Computed values

When the point defect I_{Se} in a sheet of SnSeTe (8.33% I substitution) is calculated with PBEsol, the vertical distance between the top and bottom atoms is 3.812 Å, the avg. dopant–NN distance (3 neighbors) is 3.154 Å and the change in the in-plane area per atom is 2.362 %. When Al substituting for Ti in a sheet of ZrTiSe4 (under +0.5% of biaxial strain in its plane, 16.7% Al) is calculated with PBEsol, the vertical distance between the top and bottom atoms is 3.214 Å, the avg. dopant–NN distance (6 neighbors) is 2.583 Å and the change in the in-plane area per atom is 0.000 %. When the point defect Sn_{Bi} in a sheet of MnBi2Te4 (25% Sn substitution) is calculated with r2SCAN, the vertical distance between the top and bottom atoms is 10.88 Å, the avg. dopant–NN distance (6 neighbors) is 3.123 Å and the change in the in-plane area per atom is -1.696 %. We ran PBEsol on the point defect Sb_{Se} in a sheet of HfSeTe (14.3% Sb substitution) and found that its vertical distance between the top and bottom atoms is 3.703 Å, its avg. dopant–NN distance (3 neighbors) is 2.816 Å and its change in the in-plane area per atom is -0.311 %. We ran PBEsol on the neutral point defect Te_{Hf} in a sheet of hafnium ditelluride (36 atoms/cell) and found that its vertical distance between the top and bottom atoms is 3.598 Å, its mean radial displacement of the defect's first coordination shell (positive outward) is 0.087 Å and its maximum displacement of a host atom from its unrelaxed position is 0.112 Å. When the neutral point defect V_{In} in a sheet of BiInSe3 (20 atoms/cell) is calculated with PBE, the vertical distance between the top and bottom atoms is 6.910 Å, the mean radial displacement of the defect's first coordination shell (positive outward) is 0.082 Å and the maximum displacement of a host atom from its unrelaxed position is 0.386 Å. We ran PBEsol on Li substituting for Co in a sheet of CoCl2 (8.33% Li) and found that its vertical distance between the top and bottom atoms is 2.750 Å, its avg. dopant–NN distance (6 neighbors) is 2.468 Å and its change in the in-plane area per atom is -0.238 %. When a neutral As vacancy in a sheet of GeAsSe (24-atom cell) is calculated with r2SCAN, the vertical distance between the top and bottom atoms is 3.659 Å, the mean radial displacement of the defect's first coordination shell (positive outward) is -0.011 Å and the maximum displacement of a host atom from its unrelaxed position is 0.855 Å. We ran r2SCAN on the neutral point defect Te_{Se} in a sheet of ScSbSeTe2 (35 atoms/cell) and found that its vertical distance between the top and bottom atoms is 7.239 Å, its mean radial displacement of the defect's first coordination shell (positive outward) is 0.029 Å and its maximum displacement of a host atom from its unrelaxed position is 0.054 Å. When a (11-20) film of CsMgCl3 (about 7 Å thick (on the ordered crystal's own axes), with H for the outermost Cl) is calculated with PBE, the vertical distance between the top and bottom atoms is 5.361 Å and the nearest-neighbour distance from a substitution site to the rest of the slab is 1.960 Å. When the neutral point defect Bi_{Se} in a sheet of BiSbSeTe2 (20 atoms/cell) is calculated with PBE, the vertical distance between the top and bottom atoms is 7.562 Å, the mean radial displacement of the defect's first coordination shell (positive outward) is 0.081 Å and the maximum displacement of a host atom from its unrelaxed position is 0.194 Å. We ran LDA on the neutral point defect V_{S} in a sheet of hafnium disulfide (36 atoms/cell) and found that its vertical distance between the top and bottom atoms is 3.092 Å, its mean radial displacement of the defect's first coordination shell (positive outward) is 0.372 Å and its maximum displacement of a host atom from its unrelaxed position is 0.373 Å. When the neutral point defect V_{Se} (next to 2 Bi and 4 Sb) in a sheet of BiSb3Se2Te4 (20 atoms/cell) is calculated with PBE, the vertical distance between the top and bottom atoms is 7.100 Å, the mean radial displacement of the defect's first coordination shell (positive outward) is -0.105 Å and the maximum displacement of a host atom from its unrelaxed position is 0.255 Å. When a neutral Se-on-Ge antisite in a sheet of GeSe2 (36-atom cell) is calculated with PBE, the vertical distance between the top and bottom atoms is 3.068 Å, the mean radial displacement of the defect's first coordination shell (positive outward) is 0.080 Å and the maximum displacement of a host atom from its unrelaxed position is 0.086 Å. We ran PBE+D3(BJ) on a sheet of CdCl2 [P-4m2] (4 layers) (remark: doubtful) and found that its vertical distance between the top and bottom atoms is 18.85 Å and its average layer-to-layer distance is 5.294 Å. When the point defect Re_{Mo} in a sheet of molybdenum disulfide (25% Re substitution) is calculated with PBEsol, the vertical distance between the top and bottom atoms is 3.141 Å, the avg. dopant–NN distance (6 neighbors) is 2.383 Å and the change in the in-plane area per atom is -0.322 %. We ran PBE on the neutral point defect V_{Au} in a sheet of AuInSe2 (36 atoms/cell) and found that its vertical distance between the top and bottom atoms is 3.768 Å, its mean radial displacement of the defect's first coordination shell (positive outward) is -0.258 Å and its maximum displacement of a host atom from its unrelaxed position is 0.259 Å. When the neutral point defect Se_{W} in a sheet of tungsten diselenide (36 atoms/cell) is calculated with PBEsol, the vertical distance between the top and bottom atoms is 3.451 Å, the mean radial displacement of the defect's first coordination shell (positive outward) is 0.113 Å and the maximum displacement of a host atom from its unrelaxed position is 0.197 Å. When the point defect Bi_{Cu} in a sheet of cupric oxide (5.56% Bi substitution) is calculated with PBEsol, the vertical distance between the top and bottom atoms is 1.746 Å, the avg. dopant–NN distance (4 neighbors) is 2.209 Å and the change in the in-plane area per atom is 0.610 %. We ran r2SCAN on the point defect Li_{C} in a sheet of carbon (2.08% Li substitution) and found that its vertical distance between the top and bottom atoms is 1.735 Å, its avg. dopant–NN distance (3 neighbors) is 2.074 Å and its change in the in-plane area per atom is 0.310 %. We ran PBE on the point defect Si_{Sb} (3-fold site) in a sheet of ordered BiSbSe0.5TeS1.5 (12.5% Si substitution) and found that its vertical distance between the top and bottom atoms is 7.469 Å, its mean dopant–nearest-neighbour distance is 2.177 Å and its change in the in-plane area per atom is 0.598 %. When a thin film exposing the (101) face of titanium hydride (thickness ~8 Å, F replacing the outermost H atoms) is calculated with PBEsol, the vertical distance between the top and bottom atoms is 7.392 Å and the nearest-neighbour distance from a substitution site to the rest of the slab is 2.112 Å. When the point defect Br_{Se} in a sheet of TiSSe (25% Br substitution) is calculated with PBEsol, the vertical distance between the top and bottom atoms is 3.060 Å, the avg. dopant–NN distance (3 neighbors) is 2.629 Å and the change in the in-plane area per atom is 0.812 %. We ran PBEsol on the neutral point defect V_{Te} in a sheet of Hf3S2Se2Te2 (27 atoms/cell) and found that its vertical distance between the top and bottom atoms is 3.925 Å, its mean radial displacement of the defect's first coordination shell (positive outward) is 0.291 Å and its maximum displacement of a host atom from its unrelaxed position is 0.306 Å. We ran PBE on the point defect Ag_{Sn} in a sheet of ordered Ge0.5Sn0.5I2 (16.7% Ag substitution) and found that its vertical distance between the top and bottom atoms is 3.680 Å, its avg. dopant–NN distance (6 neighbors) is 3.095 Å and its change in the in-plane area per atom is -1.994 %. We ran PBEsol on the point defect Bi_{Se} (next to 1 Sn and 2 Ti) in a sheet of TiSnSe4 (4.17% Bi substitution) and found that its vertical distance between the top and bottom atoms is 3.682 Å, its avg. dopant–NN distance (3 neighbors) is 2.888 Å and its change in the in-plane area per atom is 2.018 %. We ran PBE on a neutral Se vacancy in a sheet of GaSe (36-atom cell) and found that its vertical distance between the top and bottom atoms is 5.083 Å, its mean radial displacement of the defect's first coordination shell (positive outward) is -0.266 Å and its maximum displacement of a host atom from its unrelaxed position is 0.318 Å. When the neutral point defect V_{Se} in a sheet of germanium selenide (36 atoms/cell) is calculated with PBEsol, the vertical distance between the top and bottom atoms is 2.793 Å, the mean radial displacement of the defect's first coordination shell (positive outward) is -0.364 Å and the maximum displacement of a host atom from its unrelaxed position is 0.596 Å. We ran PBEsol on S substituting for Cl in a sheet of ZrCl (5.56% S) and found that its vertical distance between the top and bottom atoms is 5.825 Å, its avg. dopant–NN distance (3 neighbors) is 2.517 Å and its change in the in-plane area per atom is 0.622 %. We ran r2SCAN+D3(BJ) on a sheet of LiOH [P4/nmm] (3 layers) and found that its vertical distance between the top and bottom atoms is 11.90 Å and its average layer-to-layer distance is 4.146 Å. We ran PBEsol on a thin film exposing the (100) face of cesium bifluoride (thickness: approx. 9 Å, indexing: ordered cell, substitution: Cl for outermost F) and found that its vertical distance between the top and bottom atoms is 8.698 Å and its nearest-neighbour distance from a substitution site to the rest of the slab is 1.624 Å. We ran PBEsol on a thin film exposing the (100) face of Mg3H2Cl4 (thickness: approx. 7 Å, indexing: ordered cell, substitution: F for outermost Cl) and found that its vertical distance between the top and bottom atoms is 5.721 Å and its nearest-neighbour distance from a substitution site to the rest of the slab is 1.923 Å.